DFT results

| Formula | Space group | Method | Volume [Å³ per atom] |
|---|---|---|---|
| Rb₄Cs₄TeSe₃ | I4mm, #107 | PBEsol | 46.6 |